## amorphous Al2O3 with 7.2 OH/nm², MoO2Cl2 adsorbed on a full inhibitor layer of butylsilane (bound by SiH3(nBu) + H* → SiC4H11* + H2; 2.7 per nm²), less one molecule per cell,, 1.11 nm² cell
optB88-vdW//r²SCAN+rVV10 results
remark: not checked against measurements; one patch of a glass that a learned potential made; the slab has a lower form
molecular adsorption energy (negative if bound): -0.72 eV

## bare W(110), H2 adsorbed on a full inhibitor layer of C6H6 (bound by C6H6 → C6H5* + ½ H2; 2.7 per nm²), 1.48 nm² cell
RPBE//r²SCAN+rVV10 results
remark: r2SCAN+rVV10 missed its lab check on layers' densities and losses
molecular adsorption energy (negative if bound): 0.06 eV

## bare TiN(100), Mo(CO)6 adsorbed on a full inhibitor layer of thiophene (bound by thiophene → C4H3S* + ½ H2; 3.9 per nm²), 1.78 nm² cell
r²SCAN+rVV10 results
remark: not checked against measurements; its electronic state is in doubt
molecular adsorption energy (negative if bound): -0.62 eV

## bare Cu(111) surface, tetrakis(dimethylamido)hafnium adsorbed on a full inhibitor layer of octylphosphonic acid (bound by OctPO3H2 → PC8H18O3* + ½ H2; 5.4 per nm²), less one molecule per cell,, 1.48 nm² cell
optB88-vdW//r²SCAN+rVV10 results
remark: not checked against measurements; the reference layer relaxed to a lower form
molecular adsorption energy (negative if bound): -0.71 eV

## amorphous SiO2 with 4.1 OH/nm², tetrakis(dimethylamido)molybdenum adsorbed on a full inhibitor layer of bis(dimethylamino)dimethylsilane (bound by SiMe2(NMe2)2 + H* → SiC4H12N* + C2H7N; 2.1 per nm²), less one molecule per cell,, 1.45 nm² cell
HSE06-D3(BJ)//r²SCAN+rVV10 results
remark: not checked against measurements; one patch of a glass that a learned potential made; the reference layer relaxed to a lower form; the slab has a lower form
molecular adsorption energy (negative if bound): -0.84 eV

## bare Mo(110) surface, bis(cyclopentadienyl)dihydridomolybdenum adsorbed on a full inhibitor layer of acetic acid (bound by AcOH → C2H3O* + O* + ½ H2; 3.9 per nm²), 1.54 nm² cell
optB88-vdW//r²SCAN+rVV10 results
remark: not checked against measurements
molecular adsorption energy (negative if bound): -0.96 eV

## bare Ru(0001) surface, HfCl4 adsorbed on a full inhibitor layer of CF3C2H4SH (bound by CF3C2H4SH → C3H4SF3* + ½ H2; 5.7 per nm²), 1.57 nm² cell
optB88-vdW//r²SCAN+rVV10 results
remark: not checked against measurements
molecular adsorption energy (negative if bound): -0.43 eV

## bare Pt(111) surface, tetrakis(dimethylamido)hafnium adsorbed on a full inhibitor layer of butylphosphonic acid (bound by BuPO3H2 → PC4H10O3* + ½ H2; 4.8 per nm²), 1.67 nm² cell
r²SCAN+rVV10 results
remark: not checked against measurements
molecular adsorption energy (negative if bound): -1.19 eV